First-principles data

An O atom (bonded to 1 In and 2 Ga at 1.85 to 2.11 Å) in amorphous In-Ga oxide (In:Ga = 1:2) (defect-free, quenched sample 8) was studied in LAK on r2SCAN geometries (remark: such values missed their lab check; a learned potential made the glass), where its ¹⁷O quadrupole coupling constant (C_Q) equals 4.47 MHz.

An O atom (bonded to 2 Ga and 1 Zn; 3.62 Å from the defect) at interstitial H (charge +1; as a hydroxyl; nearest metals Ga at 2.4 Å, Zn at 2.5 Å, Ga at 2.6 Å, Ga at 3.0 Å and Ga at 3.1 Å) in a-GaZnO (Ga:Zn = 2:1) was studied in LAK on r2SCAN geometries (remark: such values missed their lab check; a learned potential made the glass), where its ¹⁷O quadrupole coupling constant (C_Q) equals 3.76 MHz.